Calculated properties

Compound	Case	Functional	Result
gaseous SbClBr2⁻	doublet, anion of: dibromochloroantimony	ωB97X-D3(BJ)	Sb-Cl distance 2.364 Å; Sb-Br distance (center to ligand) 2.733 Å; Br-Sb-Br angle 179 degrees; Br-Sb-Cl angle 91 degrees
gaseous SbCl2(OMe)⁻	doublet, anion of: dichloro(methoxo)antimony	ωB97X-D3(BJ)	Sb-Cl distance (center to ligand) 2.590 Å; Sb-O distance 1.964 Å; Cl-Sb-Cl angle 162 degrees; Cl-Sb-O angle 88 degrees